First-principles data

1. ZnInGaO4 (R3m, rhombohedral), substitutional iron on the indium site (FeIn): r²SCAN (remark: this charge state isn't settled) closest iron–oxygen distance, charge state +2 1.90 Å, Fe dopant offset from the lattice site at q = +2 0.01 Å, closest iron–oxygen distance, charge state +1 1.90 Å, Fe dopant offset from the lattice site at q = +1 0.02 Å, closest iron–oxygen distance, charge state 0 2.04 Å, Fe dopant offset from the lattice site at q = 0 0.03 Å
2. Si(100)-(2×1), with one Cl on each dimer atom, C atom (in C4H8O; bonded to 2 H and 2 C; one of 2 alike) of reacted butanal (inserted into a surface Si-Si bond), coverage 0.85 per nm²: HSE06 ΔSCF on r²SCAN+rVV10 geometries (remark: other products may be lower) C 1s core ionization energy (relative to the vacuum level of the surface with no adsorbate, calibrated using one experimental peak) 289.76 eV
3. w-Ga0.75Sc0.25N:B with B at 16.7% of cation sites, stress-free, one quasi-random Ga28Sc12B8N48 cell: LDA (remark: not checked against measurements) vL along c at constant D 7.49 km/s
4. NiAl(110) (clean surface), N atom (in N2; bonded to N, and to Ni of the surface) of reacted N2O (split into N2 (on Ni) and O (on Al and Ni)), coverage 1.08 per nm²: PBEsol ΔSCF on r²SCAN+rVV10 geometries (remark: not checked against measurements; other products may be lower) N 1s binding energy shift relative to N bonded to N in gas-phase N2O, after adding the work function of the adsorbate-free surface -3.02 eV